Simulation summary

2L-PtSe2 (antiparallel, AbC AcB → AbC BaC sliding) (under a vertical pressure of 2 GPa, sites lettered from the bottom, anions in capitals) was studied in rev-vdW-DF2 (remark: not checked against measurements; sensitive to the choice of valence shells), where its energy barrier to lateral sliding of the layers equals 50.60 meV per unit cell, its sliding energy barrier per unit area equals 4.238 meV/Å² and its peak interlayer shear stress τ_max equals 991 MPa.
a bilayer of α-In2Se3 (fourfold side down) sliding from AbBcA BcCaB to AbBcA CaAbC stacking (sites lettered from the bottom, anions in capitals) was studied in optB86b-vdW (remark: not checked against measurements; rough, as the gap is nearly or fully closed; a layer's own planes slip at some shifts, so it may keep its form only by symmetry; sensitive to the choice of valence shells; a change to the β form may be easier than sliding), where its sliding barrier (out of AbBcA BcCaB stacking) equals 29.45 meV per unit cell, its sliding barrier per area (out of AbBcA BcCaB stacking) equals 2.076 meV/Å² and its sliding barrier (out of AbBcA CaAbC stacking) equals 16.65 meV per unit cell.
a bilayer of α-In2Se3-type Ga2Se3 (fourfold side down) sliding from AbBcA BcCaB to AbBcA CaAbC stacking (sites lettered from the bottom, anions in capitals) was studied in DFT-LDA (remark: not checked against measurements; rough, as the gap is nearly or fully closed; a change to the β form may be easier than sliding), where its sliding barrier (out of AbBcA BcCaB stacking) equals 22.00 meV per unit cell, its sliding barrier per area (out of AbBcA BcCaB stacking) equals 1.821 meV/Å² and its sliding barrier (out of AbBcA CaAbC stacking) equals 13.03 meV per unit cell.
a bilayer of α-In2Se3-type In2S3 (fourfold side down) on α-In2Se3-type In2S3 (fourfold side up) sliding from AcBbA BaAcB to AcBbA CbBaC stacking (sites lettered from the bottom, anions in capitals) was studied in optB86b-vdW (remark: not checked against measurements; a layer's own planes slip at some shifts, so it may keep its form only by symmetry; sensitive to the choice of valence shells; a change to the β form may be easier than sliding), where its sliding barrier (out of AcBbA CbBaC stacking) equals 21.36 meV per unit cell, its sliding barrier per area (out of AcBbA CbBaC stacking) equals 1.637 meV/Å² and its sliding barrier (out of AcBbA BaAcB stacking) equals 18.93 meV per unit cell.
Within optB86b-vdW, R-stacked bilayer MoSe2 sliding from the AbA BcB to the AbA CaC configuration (under a vertical pressure of 8 GPa, sites lettered from the bottom, anions in capitals) (remark: not checked against measurements; sensitive to the choice of valence shells) is found to have an energy barrier to lateral sliding of the layers of 66.76 meV per unit cell, a sliding energy barrier per unit area of 7.117 meV/Å² and a peak interlayer shear stress τ_max of 1872 MPa.
a bilayer of α-In2Se3-type Ga2S3 (fourfold side up) on α-In2Se3-type Ga2S3 (fourfold side down) sliding from AbBcA BcAaB to AbBcA CaBbC stacking (sites lettered from the bottom, anions in capitals) was studied in DFT-LDA (remark: not checked against measurements; a change to the β form may be easier than sliding), where its sliding barrier (out of AbBcA BcAaB stacking) equals 20.52 meV per unit cell, its sliding barrier per area (out of AbBcA BcAaB stacking) equals 1.876 meV/Å² and its sliding barrier (out of AbBcA CaBbC stacking) equals 10.48 meV per unit cell.